Computed values

CdO (cadmium oxide), (001) slab, thickness ~12 Å, Mg replacing the outermost Cd atoms by revPBE => theoretical smallest direct gap 1.483 eV
ordered In0.4Al0.6P [Imm2, no. 44] by DFT (PBEsol) => theoretical smallest direct gap 1.529 eV
SrLaGaO4 (strontium lanthanum gallium oxide) [I4mm, no. 107], (100) surface, 7.7 Å thick by DFT (PBEsol) => theoretical smallest direct gap 2.872 eV
In5NP3As [Imm2, no. 44], (010) surface, 4.1 Å thick by r2SCAN meta-GGA => theoretical smallest direct gap 0.745 eV
Mg2CdO3 (magnesium cadmium oxide) [I4/mmm, no. 139], (110) surface, 8.9 Å thick by DFT (PBE) => theoretical smallest direct gap 2.176 eV
ZrSiO4 [F-43m, no. 216], (110) surface, 11.7 Å thick by DFT (PBE) => theoretical smallest direct gap 0.995 eV
molybdomenite (PbSeO3) by DFT-LDA => theoretical smallest direct gap 2.667 eV [expt.: band gap 3.17 eV]
GeSb2SeTe3 [R3m, no. 160], 2D sheet, 1L by rev-vdW-DF2 (remark: doubtful: the k-points may have missed a band edge, or a crossing of bands) => theoretical smallest direct gap 0.792 eV